We ran ωB97M-V//ωB97X-D3(BJ) on loss of Br⁺ from gas-phase MoOClBr⁺ leaving neutral MoOCl (remark: not checked against measurements) and found that its D(0 K) is 6.19 eV. We ran ωB97M-V//ωB97X-D3(BJ) on the gas-phase dissociation Si(NsBu2)⁺ → Si⁺ + NsBu2 (remark: not checked against measurements) and found that its D(0 K) is 6.12 eV. We ran ωB97M-V//ωB97X-D3(BJ) on the gas-phase dissociation AlMe2Cl⁻ → AlMe2 + Cl⁻ (remark: not checked against measurements) and found that its D(0 K) is 1.99 eV. When the gas-phase dissociation Ru(Me-amd)2(CO)⁻ (rearranged) → Ru(Me-amd)(CO) + Me-amd⁻ (Me-amd: N,N'-dimethylacetamidinato) is calculated with ωB97M-V//ωB97X-D3(BJ) (remark: not checked against measurements), the D(0 K) is 2.69 eV. We ran ωB97M-V//ωB97X-D3(BJ) on the gas-phase dissociation LaH(OMe)2⁺ (rearranged) → La(OMe)2⁺ + H (remark: not checked against measurements) and found that its D(0 K) is 0.63 eV. We ran ωB97M-V//ωB97X-D3(BJ) on the SeO₂ + Br⁺ dissociation channel of the isolated, rearranged SeO₂Br⁺ ion (remark: not checked against measurements) and found that its D(0 K) is 2.86 eV. When the gas-phase dissociation SiHMeCl⁺ → SiMeCl⁺ + H is calculated with ωB97M-V//ωB97X-D3(BJ) (remark: not checked against measurements), the D(0 K) is 3.75 eV. When the gas-phase dissociation WO2(OH)(OtBu)⁺ → WO(OH)(OtBu) + O⁺ is calculated with ωB97M-V//ωB97X-D3(BJ) (remark: not checked against measurements), the D(0 K) is 10.67 eV.